Na₂CaSiSe₄ in I4̄2m
functional: DFT-PBEsol
enthalpy of formation: -1.07 eV atom⁻¹

TiTa₂MoO₆ in R3
functional: MACE-MPA-0 (machine-learned potential)
remark: doubtful: it relaxed to a cell whose proportions differ from the given one's by over 8%
volume per atom: 11.9 Å³ per atom